First-principles data

| formula | space group | case | functional | strain normal to the (0001) plane [%] |
|---|---|---|---|---|
| GeSb2Te4 | R3m | biaxial ε∥ = +2%, (0001) plane | r2SCAN+rVV10 | -1.700 |
| CrHfAs2 | P-3m1 | biaxial ε∥ = -2%, (0001) plane | r2SCAN | 1.619 |
| Al6As5Sb | P3m1 | biaxial ε∥ = -1.5%, (0001) plane | r2SCAN | 0.742 |
| ZnRhF6 | R-3 | +0.8% biaxial strain in the (0001) plane | r2SCAN | -0.586 |
| Cd3Hg2Zn3S8 | P3m1 | -2% biaxial strain in the (0001) plane | HSE06 | 1.516 |
| CsTlO2 | R-3m | biaxial ε∥ = -1.5%, (0001) plane | r2SCAN | 0.918 |
| Sc2GeSb2Te7 | P-3m1 | biaxial ε∥ = +2%, (0001) plane | r2SCAN+rVV10 | -1.546 |
| W3MoS2Se6 | P3m1 | biaxial ε∥ = -0.75%, (0001) plane | r2SCAN+D3(BJ) | 0.305 |